DFT results

DFT-r2SCAN gives the (11-20) surface of Ta2V2CN3 in P3m1 (6.2 Å film) a work function of 4.22 eV.